Computed values

a-SiO₂ slab with 4.1 surface OH per nm², 1,2,4-triazole adsorbed, in-plane cell area 1.45 nm² | transition-state theory on HSE06-D3(BJ)//r2SCAN+rVV10 (remark: not checked against measurements; one patch of a glass that a learned potential made; the slab has a lower form) | Arrhenius E_des for intact molecular desorption at 250 °C 1.14 eV | log10 k_des (k_des in s⁻¹) for desorption of the intact molecule at 150 °C 3.8 | log10 k_des (k_des in s⁻¹) for desorption of the intact molecule at 250 °C 6.4 | log10 k_des (k_des in s⁻¹) for desorption of the intact molecule at 350 °C 8.1 | log10 k_des (k_des in s⁻¹) for desorption of the intact molecule at 450 °C 9.4